{"compound": "Hf3ZrIr4Ni4", "space_group": "Cm, monoclinic", "method": "r²SCAN", "mean interatomic distance between hafnium and its 15 nearest neighbouring atoms [Å]": 3.003, "mean interatomic distance between zirconium and its 15 nearest neighbouring atoms [Å]": 3.007}